formula; system; theory; remark; log10 of the rate constant of crossing the barrier in s⁻¹ (25 °C); log10 of the rate constant of crossing the barrier in s⁻¹ (250 °C); log10 of the rate constant of crossing the barrier in s⁻¹ (600 °C)
(111) surface of silicon with one H atop every top-layer Si atom; etch step (*Si)SiBr3 → *SiBr + SiBr2(g) (SiBr2 leaving), 1.15 nm² slab cell; transition-state theory on ωB97M-V//r²SCAN+rVV10 with a CCSD(T) cluster correction; r2SCAN+rVV10 missed its lab check on barriers; -18.3; -4.8; 2.3